| formula | functional | remark | activation barrier relative to the adsorbed reactant [eV] |
|---|---|---|---|
| decomposition of surface-bound CH<sub>3</sub>CH<sub>2</sub>CH<sub>2</sub> to surface-bound CH<sub>3</sub>CHCH<sub>2</sub> and hydrogen adatom on Rh(100) | optB88-vdW//rev-vdW-DF2 | the same calculation in rev-vdW-DF2 missed its lab check | 0.31 |